Calculated properties

Ag9Cu9Al17In in R3m; r2SCAN+rVV10; density of electronic states g(E) within roughly 0.4 eV on either side of the Fermi level: 0.280 states/eV per atom